Calculated properties

- O$_3$Br, sheet: PBEsol IP 8.12 eV
- ordered SnS$_{1.5}$Te$_{0.5}$, sheet: HSE06 (remark: doubtful: the cells may differ in a second way, such as a distortion that only some of them made, so their differences needn't come from the stated change) IP 5.36 eV
- MoSSe, sheet: r2SCAN (remark: doubtful) IP 5.47 eV
- SnS$_2$, sheet: LAK IP 6.59 eV
- PbO, sheet, -1.5% uniaxial strain in its plane, at right angles to a shortest lattice vector: rSCAN IP 4.81 eV
- ZrSnS4, sheet: HSE06 IP 7.25 eV
- YCl$_3$, sheet, in the unit cell of InCl$_3$: PBEsol IP 8.19 eV
- Sc6SSe4Te4, sheet: r2SCAN IP 5.76 eV
- AuCl, sheet, on the lattice of AuBr: RPBE IP 5.80 eV
- YOCl, sheet: RPBE IP 7.49 eV
- AlAs, sheet: PBE IP 5.21 eV
- AlN, sheet: HSE06 IP 6.14 eV
- GeSnSSe$_3$, sheet, in the unit cell of TiSnSSe$_3$: HSE06 (remark: doubtful) IP 6.28 eV
- Si$_3$H, sheet, biaxially strained in plane by -1%: BLYP IP 4.48 eV
- BiSbSeTe$_2$, sheet, biaxially strained in plane by +3%: PBE0@PBE (remark: doubtful) IP 5.99 eV
- LaCl$_3$, sheet: HSE06 IP 9.21 eV
- ordered Sb$_2$Se$_{2.5}$S$_{0.5}$, sheet, uniaxial strain ε$_{yy}$ = +0.8%, y in-plane and ⊥ shortest lattice vector: PBE0@PBE IP 6.33 eV
- ordered Sn$_{0.5}$Ge$_{0.5}$O$_2$, sheet, -0.8% uniaxial strain along the shortest lattice vector: PBEsol IP 8.51 eV
- GeS, sheet: PBE IP 5.12 eV
- GaSe, sheet: r2SCAN IP 6.07 eV
- SnO, sheet, +1.2% biaxial strain in its plane: r2SCAN IP 5.73 eV
- WMoSe4, sheet, +2.25% uniaxial strain along a shortest lattice vector, other dimensions held: PBEsol IP 5.30 eV
- BiInSb$_2$Te$_6$, sheet, biaxially strained in plane by +1.2%: PBE+D3(BJ) (remark: doubtful) IP 5.00 eV
- Mg$_2$H$_2$O$_3$, sheet, biaxially strained in plane by +3%: LDA IP 3.80 eV
- Sb$_2$SeTe$_2$, sheet: HSE06@PBE (remark: doubtful) IP 5.49 eV
- ordered W$_{0.5}$Mo$_{0.5}$S$_2$, sheet, biaxially strained in plane by -1%: PBE IP 5.80 eV
- PbBi$_2$Te$_4$, sheet: HSEsol IP 5.74 eV
- ordered MoS$_{0.5}$Se$_{1.5}$, sheet, -3% uniaxial strain along the shortest lattice vector: PBE (remark: doubtful) IP 5.22 eV
- LiBiBr4, sheet: PBE IP 7.05 eV
- Bi$_2$SeTe$_2$, sheet: r2SCAN (remark: doubtful) IP 6.18 eV
- WSSe, sheet, biaxially strained in plane by +1.6%: r2SCAN (remark: doubtful) IP 5.89 eV
- HfSeTe, sheet, biaxially strained in plane by +2%: PBE IP 4.87 eV